Calculated properties

InGaPAs (space group R3m), (11-20) surface, 4.1 Å film
functional: HSE06
calculated band gap: 2.50 eV

RuCoAl2 (space group Fm-3m), neutral Al vacancy, supercell of 32 atoms
functional: GGA-PBEsol
mean outward shift of the defect site's first shell of neighbours: -0.048 Å
largest shift of a host atom: 0.108 Å

TaSi2C3 (space group P3m1)
functional: WC
density of states within about 0.4 eV of the Fermi level: 0.211 states/eV per atom

ordered PbSe0.5S0.5 (space group P4/mmm)
functional: r²SCAN
shear modulus (Hill average): 30.04 GPa
Young's modulus (Hill average): 76.02 GPa
energy of mixing from PbSe and PbS in the Fm-3m structure: 12.84 meV/atom
Poisson's ratio (Hill average): 0.265
longitudinal speed of sound in a polycrystal: 3.484 km/s
transverse speed of sound in a polycrystal: 1.969 km/s

antimony(III) selenide (space group Pnma)
functional: B3LYP
calculated widest gap near the Fermi level: 1.752 eV
calculated gap between filled and empty levels: 1.752 eV
measured: band gap 1.15 eV

ordered InAs0.5P0.5 (space group P-4m2)
functional: GGA-PBEsol
lattice constant a: 4.227 Å
lattice constant c: 5.985 Å

molybdenum mononitride (space group P63/mmc), (10-10) face, 7.4 Å thin film
functional: GGA-PBEsol
density of states within about 0.2 eV of the Fermi level: 0.607 states/eV per atom

Cd3F2Cl4 (space group I4/mmm)
functional: GGA-PBEsol
hole mass (harmonic mean over directions): 0.805 m_e
highest zone-centre vibration of the computed cell: 486.6 cm⁻¹

InGaAlAs3 (space group P3m1), (11-20) face, 6.2 Å thin film
functional: LDA
remark: doubtful: it includes the strain energy of another functional's geometry
surface energy: 0.81 J/m2

ZrSeTe (space group P3m1), two-dimensional crystal, 2-layer slab
functional: PBE+D3(BJ)
cleavage energy: 0.48 J/m2

lithium metaniobate (space group C2/c)
functional: SCAN
remark: doubtful: it includes the strain energy of another functional's geometry
energy of formation: -2.68 eV/atom
measured: LiNbO3 (R3c): formation enthalpy -1338 kJ/mol

ordered Ta0.75Nb0.25P (space group C2)
functional: PET-OMat-S (machine-learned potential)
shear modulus (Hill average): 113.0 GPa
Young's modulus (Hill average): 285.7 GPa
highest zone-centre vibration of the computed cell: 398.2 cm⁻¹
energy of mixing from NbP and TaP in the I41md structure: -0.051 meV/atom
Poisson's ratio (Hill average): 0.265
longitudinal speed of sound in a polycrystal: 5.982 km/s